Computed values

| Compound | Case | Functional | Shortest Ti(adsorbate)-C(surface) bond length [Å] |
|---|---|---|---|
| TiCl4 adsorbed on bare TaC(100) | coverage 0.78 per nm², intact | vdW-DF2 | 2.00 |